DFT results

Within MACE-MPA-0 (machine-learned potential), PbLa$_2$CdO$_6$ (R3) is found to have a bulk modulus B$_0$ of 92 GPa.
Within DFT (PBEsol), Mg$_3$BAsO$_3$ (P6$_3$/mmc) (remark: without LO-TO splitting) is found to have a maximum zone-center phonon frequency (no LO-TO splitting) of 1362 cm^-1.
SnSi$_3$ (P3m1) (lattice parameters set to GeSi$_3$ values) was studied in DFT (PBEsol), where its mean density of states in a window of roughly ±0.4 eV centred on E$_F$ equals 0.130 states/eV per atom.
Within r2SCAN meta-GGA, weberite-type TaLa$_3$O$_7$ (under uniaxial strain of +1% in the [100] direction) is found to have a distance from Ta to its farthest first-shell neighbor of 1.997 Å and an average Poisson strain of -0.391 %.
Within HSE06 hybrid DFT, TaO$_2$ (P4$_2$/mnm) (lattice parameters set to VO$_2$ values) (remark: without LO-TO splitting) is found to have a maximum zone-center phonon frequency (no LO-TO splitting) of 977 cm^-1.
Within HLE17, Pd$_2$Se$_2$IBr$_3$ (Pm) is found to have a calculated electronic band gap of 0.19 eV.
Within r2SCAN+SOC, Pb$_5$SnPt$_6$ (R32) (biaxially strained by -2.25% in the (0001) plane, cell otherwise fixed) is found to have a mean density of states in a window of roughly ±0.4 eV centred on E$_F$ of 0.413 states/eV per atom, a strain energy per atom of 18.64 meV per atom and a ⟨σ$_∥$⟩ (tension positive) of -6.461 GPa.
Sn$_2$MgP$_2$ (Cmc2$_1$) was studied in MACE-MPA-0 (machine-learned potential), where its enthalpy of formation equals -0.18 eV per atom.
AlIn$_2$P$_2$As (P-3m1) was studied in HSE06 hybrid DFT, where its mean density of states in a window of roughly ±0.2 eV centred on E$_F$ equals 0.318 states/eV per atom, its Hill shear modulus equals 18.69 GPa, its isotropic Young's modulus in the Voigt–Reuss–Hill (VRH) scheme equals 52.36 GPa, its elastic tensor component C$_{11}$ equals 131.9 GPa, its elastic tensor component C$_{12}$ equals 70.50 GPa and its elastic tensor component C$_{13}$ equals 64.58 GPa.
Ga$_2$PAs (P3m1) (+1.12% shear, axes [11-20] and [1-100]) was studied in MACE-MPA-0+D3(BJ) (machine-learned potential) (remark: without LO-TO splitting), where its maximum zone-center phonon frequency (no LO-TO splitting) equals 365 cm^-1.
B-type Sc2O3 (C2/m) (-1.5% uniaxial strain along [001]) was studied in DFT (PBEsol), where its calculated smallest valence-to-conduction band gap at the same k-point equals 3.824 eV. As measured, unstrained Sc2O3 (Ia-3) has a band gap of 6.0 eV (approximate).
Zn$_2$BeHgS$_2$Se$_2$ (P2) (+3% shear, axes [001] and [010]) was studied in PET-MAD-S 1.6 (machine-learned potential) (remark: without LO-TO splitting), where its maximum zone-center phonon frequency (no LO-TO splitting) equals 488 cm^-1.
Within r2SCAN+D3(BJ), V2S5 (P21/m) is found to have an enthalpy of formation of -0.72 eV per atom.
Y2Sc2AlN5 (Immm) was studied in DFT (PBEsol), where its volume equals 12.1 Å³/atom.
Within r2SCAN meta-GGA, NiPdO$_2$ (R-3m) is found to have a calculated density of 7.746 g/cm3, an average nearest-neighbor distance of 1.942 Å, an a-axis lattice constant of 2.857 Å, a cell parameter along the c axis of 17.93 Å and an average of the 6 shortest interatomic distances from the Ni site of 1.921 Å.
GaSbO4 (C2/m) was studied in DFT (PBEsol), where its enthalpy of formation equals -1.54 eV per atom.